hybrid DFT (HSE06) run on hexagonal Sc2SeS [P6_3/mmc], Cl_Se defect, substituted fraction x = 1/8 finished: density of states within about 0.4 eV of the Fermi level = 0.332 states/eV per atom
DFT (r2SCAN) run on tetragonal Sr2PtAuN [P4/mmm], V_N× defect, supercell of 30 atoms finished: density of states within about 0.4 eV of the Fermi level = 0.447 states/eV per atom
DFT (PBEsol) run on Mo3Al2C [P4132], Fe substituting for Mo, 1 in 12 finished: density of states within about 0.4 eV of the Fermi level = 0.648 states/eV per atom, spin polarisation near the Fermi level = -4.88 %, net spin moment of the cell = 1.898 μB, largest spin moment on one atom = 1.626 μB
hybrid DFT (HSE06) run on CaZn [R-3m] finished: theoretical band gap = 0.00 eV
DFT (r2SCAN) run on orthorhombic GaAl2BP4 [Amm2], Si_Al defect, substituted fraction x = 1/8 finished: substitution energy = 1.56 eV
DFT (r2SCAN) run on trigonal CaIr2O6(10-11) surface [P-31m], 13.2 Å slab (remark: doubtful) finished: ionization potential = 5.35 eV
DFT (r2SCAN) run on orthorhombic Ga3Al5P8 [Amm2] finished: lattice constant a = 3.870 Å, lattice constant b = 7.739 Å, lattice constant c = 21.85 Å
hybrid DFT (HSE06) run on trigonal Ba3FeSn2O9 [P-3m1], O_i× defect, supercell of 30 atoms (remark: doubtful: the cells may differ in a second way, such as a distortion that only some of them made, so their differences needn't come from the stated change) finished: density of states within about 0.4 eV of the Fermi level = 0.004 states/eV per atom, largest spin moment on one atom = 3.492 μB
hybrid DFT (HSE06) run on NbWMo2Se8 [Cm], neutral W-on-Mo antisite (site 2 of 2), 24-atom cell, from the pure elements (remark: doubtful: it includes the strain energy of another functional's geometry) finished: formation energy = 0.37 eV
PET-OMat-S (machine-learned potential) run on orthorhombic MoNiGe [Pnma] finished: bulk modulus = 205 GPa
DFT (r2SCAN) run on orthorhombic Ca2Pt2Ge(100) surface [Fdd2], 9.7 Å slab finished: surface energy = 1.22 J/m2
DFT (r2SCAN) run on monoclinic Ag2HgSiSe3Te(010) surface [Cm], 4.2 Å slab finished: ionization potential = 5.54 eV